DFT results

1. amorphous HfO₂ surface at a coverage of 6.7 OH per nm², C atom (bonded to 3 H and N; one of 4 alike) of intact adsorbed SiMe2(NMe2)2, coverage 0.84 per nm²: r2SCAN+rVV10 (remark: one small patch, and a learned potential made the glass) shortest C-H bond distance 1.08 Å, longest C-H bond distance 1.10 Å, bond distance R(C–N) 1.48 Å, Δz above the uppermost heavy atom of the adsorbate-free surface -0.7 Å